With optB88-vdW, we obtain for defect chalcopyrite In2HgTe4 in I-4 an E_form of -0.26 eV atom⁻¹. With r²SCAN, we obtain for Ru3Ba4O10 in Cmce an E_form of -2.16 eV atom⁻¹.